First-principles data

| Compound | Space group | Method | Twist of the spin spiral, by the generalised Bloch theorem [° per nm] |
|---|---|---|---|
| Sr2FeAlO6 | P4/mmm | LDA | 0 |